According to r2SCAN+rVV10, a surface O atom (bonded to 2 Hf, and to Si of the adsorbate; 0.1 Å below the adsorbate-free surface's top heavy atom; one of 2 alike) beside reacted trisilylamine (split into H8NSi3 (on Hf and O) and H (on Hf)) on bare m-HfO2(001) surface (surface concentration Γ = 0.95 nm⁻²) (remark: the surface is metastable, as it has a lower form; other products may be lower) has a shortest O–Hf bond length of 2.12 Å, a longest O–Hf bond of 2.15 Å and a bond length between surface O and adsorbate Si of 1.69 Å.